| Crystal | Space group | System | Method | Remark | Result |
|---|---|---|---|---|---|
| Ni₃RhTe₈ | R3̄ | - | DFT (r2SCAN) | - | shear modulus 48 GPa; E-modulus 116 GPa |
| K₂TaNiAs₂ | P4̄m2 | - | r2SCAN+rVV10 | - | energy cost of exfoliation per unit area (ΔE_exf) 21.5 meV Å⁻² |
| Cu₃TaTe₂Se₂(100) | F4̄3m | - | the study of adsorption in HSE06+D4 (starting from r2SCAN+rVV10's structures) | - | O adsorption energy (HSE06+D4) 1.27 eV; S adsorption energy (HSE06+D4) 0.49 eV; HSE06+D4 adsorption energy difference (O minus S) 0.78 eV |
| SnSi₂O₆ | C2/c | - | hybrid DFT (HSE06) | - | formation energy from the elements -2.43 eV per atom |
| CaPdTe | F4̄3m | - | r2SCAN+rVV10 | - | formation energy from the elements -1.19 eV per atom |
| BaAu₂GeSe₄ | I222 | - | r2SCAN+rVV10 | - | D_calc 6.94 g/cc; E_hull (compound itself excluded from the hull) 12 meV atom⁻¹; cohesive energy 3.86 eV per atom |
| Yb₃AsN | Pnma | - | hybrid DFT (HSE06) | - | calculated bandgap 0.39 eV |
| MgHg2CdSe4 | I-42m | interstitial Ag | r2SCAN+rVV10 | may include the filling of a band | Eb of one added Ag atom -1.34 eV |